Calculated properties

r²SCAN+U predicts that Na3MnCr2O6 (C2/m) has a Mn-site Vzz of -5.73 ×10²¹ V/m², an asymmetry parameter of the electric field gradient at Mn of 0.86, an abs(CQ) for Mn of 45.7 MHz, a highest Mn NQR frequency of 12.4 MHz, a Cr-site Vzz of 2.48 ×10²¹ V/m² and an asymmetry parameter of the electric field gradient at Cr of 0.52.